Computed values

PtAu (space group P63/mmc, No. 194) was studied in MS2, where its heat of formation equals 0.1 eV per atom.